First-principles data

Q: What does r2SCAN+rVV10 give for rhombohedral Ir4GaGe3 (R3)?
A: The computed energy band gap is 0.00 eV.

Task: estimate the r2SCAN+rVV10 result for hexagonal NF3 (P63).
Answer: calculated density 2.18 g cm⁻³, energy relative to the most stable decomposition products -486 meV/atom and atomization energy per atom 2.40 eV/atom